| Compound | Case | Theory | Computed Eg^dir [eV] |
|---|---|---|---|
| Si3H | nanosheet, in-plane εxx = εyy = +2% | LDA | 1.058 |